Calculated properties

| Formula | Symmetry | Case | Theory | Result |
|---|---|---|---|---|
| LiMgCu12Al2 | Imm2 | - | r2SCAN meta-GGA | average DOS within approximately ±0.4 eV of the Fermi level 0.252 states/eV per atom |
| Ni5Co2SiGe3 | P3m1 | +3.6% shear strain between [1-100] and [11-20] | DFT (PBEsol) | average DOS within approximately ±0.4 eV of the Fermi level 0.663 states/eV per atom; E_strain 2.951 meV per atom; shear stress τ 2.260 GPa |
| BeCu2PbTe4 | C2 | - | HSE06 hybrid DFT | average DOS within approximately ±0.4 eV of the Fermi level 0.163 states/eV per atom |
| Ga6MgZr | C2/m | ordered P4/mmm structure | GAM | average DOS within approximately ±0.4 eV of the Fermi level 0.395 states/eV per atom |